Calculated properties

amorphous gallium-zinc oxide (2:1 Ga:Zn), H on metal at an O vacancy holding two H (charge 0) / r²SCAN (remark: such values missed their lab check, which had only other elements; a learned potential made the glass) / average of abs(C_Q) for hydrogen-2 over the 7 sites where it is bound to 1 Ga and 1 Zn: 0.071 MHz
clean amorphous Al₂O₃ surface, surface Al atom (bonded to 3 O, and to C of the adsorbate; level with the adsorbate-free surface's top heavy atom) beside intact adsorbed InMe3, at a coverage of 0.90/nm² / r2SCAN ΔSCF on r2SCAN+rVV10 geometries (remark: its lab check passed, but had no case like this; one small patch, and a learned potential made the glass; partly dissociated, with a bond stretched by over 18%; at best metastable, as a reacted form is lower) / binding energy offset of the aluminum 2p3/2 photoemission peak from the substrate's own peak: -1.23 eV / initial-state term of ΔE_B(Al 2p3/2) relative to the substrate line: -1.33 eV / final-state term of ΔE_B(Al 2p3/2) relative to the substrate peak: 0.10 eV
amorphous indium-zinc oxide (2:1 In:Zn), Zn atom (bonded to 4 O; 3.29 Å from the defect) at an O vacancy holding one H (charge -1; as H on metal; the missing O was bonded to 3 In; nearest metals In at 1.8 Å, In at 2.1 Å, In at 2.7 Å, In at 3.5 Å and In at 3.6 Å) / r²SCAN (remark: such values missed their lab check; a learned potential made the glass; it may ionize in a larger cell; metals trap two of the electrons, and in HSE06 such forms are almost never as stable as charge +1) / C_Q(⁶⁷Zn): 21.5 MHz / electric-field-gradient (EFG) asymmetry η: 0.17
magnesium monoxide, B_Mg–Ga_Mg, charge 0, atom: O with 1 B at 1.38 Å and 3 Mg at 2.02 to 2.25 Å, 1.4 Å from the defect / r²SCAN / ground-state q_Bader(O): -1.65 e / shift in the QTAIM atomic charge of O from its value in the defect-free crystal: 0.02 e